compound & space group & case & functional & remark & mean electron effective mass [m_e] \\
\hline
ordered MoSe0.5Te1.5 & P-6m2 & - & rev-vdW-DF2 & doubtful: the k-points may have missed a band edge, or a crossing of bands & 0.68 \\
ordered AlSb0.5As0.5 & P-4m2 & - & PBE & - & 0.11 \\
ordered In0.25Ga0.75Te & P3m1 & - & PBE+D3(BJ) & doubtful: the gap is so narrow that the bands may be inverted & 0.35 \\
Ba2ZrTiO6 & Amm2 & +3.38% shear strain between [010] and [100] & LDA & - & 0.72 \\
Zn2SnSiO6 & R3 & +3% biaxial strain in the (11-20) plane & r2SCAN & - & 0.26 \\
Al4P3As & P-4m2 & +2.25% biaxial strain in the (001) plane, other dimensions held & PBE & doubtful & 0.35 \\
Sn2GeSe6 & - & 2D sheet, +3% biaxial strain in its plane & PBEsol & - & 0.30 \\
HfZrGe2O8 & Amm2 & on the lattice of HfZrTi2O8 & r2SCAN & - & 0.26 \\
Ba3SeTe2 & P-6m2 & - & LDA & - & 0.52 \\
TiSiO4 & P2_1/c & on the lattice of SnSiO4 & TASK & doubtful & 1.53 \\
Pb3ZrTi2O9 & Pmm2 & -1% biaxial strain in the (001) plane & r2SCAN & doubtful & 1.24 \\
Pb5Zr3Ti2O15 & R3m & -1.2% biaxial strain in the (0001) plane & LDA & doubtful & 2.12 \\